Simulation summary

Aurivillius-phase SrBi₂Ta₂O₉ in #36, phosphorus-on-bismuth substitution
functional: DFT-r2SCAN
nearest-neighbour P–O distance, charge state +2: 1.52 Å
Δr(P) from the lattice site, q = +2: 0.76 Å
nearest-neighbour P–O distance, charge state 0: 1.48 Å
Δr(P) from the lattice site, q = 0: 0.80 Å

monoclinic Ga₂O₃, phosphorus-on-oxygen substitution, Wyckoff position 4i, 3-fold coordinated by Ga, average bond length 1.87 Å
functional: DFT-HSE06
nearest-neighbour P–O distance, charge state +7: 1.54 Å
Δr(P) from the lattice site, q = +7: 2.57 Å
Δr(P) from the lattice site, q = +5: 1.67 Å

ordered Mg₀.₅Zn₀.₅O in #26, phosphorus-on-magnesium substitution, atomically ordered alloy
functional: DFT-HSE06
remark: this charge state isn't settled
nearest-neighbour P–O distance, charge state +3: 1.55 Å
Δr(P) from the lattice site, q = +3: 0.06 Å
nearest-neighbour P–O distance, charge state +2: 1.55 Å
Δr(P) from the lattice site, q = +2: 0.06 Å
nearest-neighbour P–O distance, charge state +1: 1.63 Å
Δr(P) from the lattice site, q = +1: 0.10 Å

cubic La₂O₃, interstitial phosphorus atom
functional: DFT-r2SCAN
nearest-neighbour P–O distance, charge state +5: 1.54 Å
nearest-neighbour P–O distance, charge state +3: 1.61 Å
nearest-neighbour P–O distance, charge state +1: 1.68 Å
nearest-neighbour P–O distance, charge state -1: 1.76 Å
nearest-neighbour P–La distance, charge state -3: 2.66 Å